Simulation summary

Formula & Symmetry & System & Functional & Remark & Result \\
\hline
La$_{11}$Ru$_{4}$Cd$_{9}$ & Cmmm & - & r²SCAN & - & width of the photon-energy range with indefinite permittivity 0.00 eV; chroma 4; L* value 80; a* (CIE 1976 L*a*b*) -1; b* 4; minimum plasma frequency over polarization directions 1.69 eV \\
Ag$_{2}$In$_{2}$SeS$_{3}$ & C2 & temperature: 300, mass of: Ag, mass: 63.5 & Boltzmann equation in r2SCAN, with Ag's mass set to 63.5 & - & average lattice thermal conductivity at 300 K (BTE, r2SCAN) with the atomic mass of one element changed 1.09 W/(m·K); r2SCAN Boltzmann-transport lattice thermal conductivity κ$_{l}$ along the best-conducting direction at 300 K after mass substitution on one element 1.34 W/(m·K); minimum over directions of the lattice thermal conductivity κ$_{l}$ at 300 K from r2SCAN Boltzmann transport with mass substitution on one element 0.90 W/(m·K); lattice thermal conductivity anisotropy κ$_{max}$/κ$_{min}$ at 300 K with one element's mass changed (BTE, r2SCAN) 1.49; mean phonon thermal conductivity of the isotopically pure crystal at 300 K from the Boltzmann transport equation in r2SCAN, with the mass of one element altered 1.10 W/(m·K); mean relative phonon linewidth at 300 K (BTE, r2SCAN, one element's mass changed) 5.01 % \\
Hg$_{3}$ZnTe$_{4}$ & I$\bar{4}$2m & temperature: 300 & Boltzmann equation in the hybrid HSE06 & k-mesh untested & average κ$_{L}$ at 300 K (HSE06, BTE) 1.01 W/(m·K); phonon thermal conductivity κ$_{ph}$ in the direction where it is lowest, from the Boltzmann equation with HSE06 at 300 K 1.01 W/(m·K); anisotropy factor κ$_{lat}$(max)/κ$_{lat}$(min) at T = 300 K from the BTE with the HSE06 hybrid functional 1.01 \\
ZnBe$_{2}$Se$_{3}$ & Cc & (010)-oriented surface & r2SCAN+rVV10 & - & IP 6.08 eV \\
Ba$_{3}$VO$_{6}$ & Cmc2$_{1}$ & - & Meep, on r2SCAN with the gap of HSE06 & - & 248 nm extinction ratio as a wire-grid polarizer 4.0 dB; wire grid polarizer transmission (248 nm) 85 % \\
monazite-type bismuth orthoarsenate & - & - & r2SCAN+rVV10 & - & magnetic moment 0.00 Bohr magnetons per atom \\
Ca$_{2}$Mn$_{3}$O$_{8}$ & C2/m & temperature: 300 & Boltzmann equation in r2SCAN+U & - & r2SCAN+U average phonon linewidth-to-frequency ratio at 300 K 0.8 %; off-diagonal share of the phonon thermal conductivity at 300 K in an r2SCAN+U BTE calculation 1.76 % \\
La4O4S3 & Amm2 & - & r2SCAN+rVV10 & - & crystal density 5.45 g/cc; decomposition energy ΔE$_{d}$ (compound minus competing phases) 3 meV atom⁻¹; cohesion energy 6.60 eV per atom \\
MoCr2 & Fd-3m & (211) surface, no spin & r2SCAN+rVV10 & - & surface energy 3.72 J m⁻² \\
CuAl$_{3}$Sb$_{2}$Se$_{2}$ & P$\bar{4}$m2 & - & HSE06 & - & a-axis lattice thermal conductivity at 300 K (BTE, HSE06) 8.65 W/(m·K); κ$_{lat}$ along the b axis at 300 K from the phonon Boltzmann equation in HSE06 8.65 W/(m·K); lattice thermal cond. κ$_{latt}$ ∥ c (T = 300 K, HSE06, Boltzmann eq.) 5.39 W/(m·K); κ-weighted median phonon MFP (HSE06, BTE, 300 K) 159.2 nm; isotopically pure mean κ$_{L}$ at 300 K (HSE06, BTE) 7.62 W/(m·K); fraction of the scattering of heat-carrying phonons arising from four-phonon (4ph) processes in an HSE06 Boltzmann transport calculation at 300 K 16.3 % \\
Cu7Al & Fm-3m & (110) surface & r²SCAN & - & work function φ 4.46 eV \\
Ti$_{2}$Ga$_{3}$Al & I$\bar{4}$m2 & spin-orbit: if heavy & linear response in r2SCAN & - & electron-phonon coupling constant λ 0.181 \\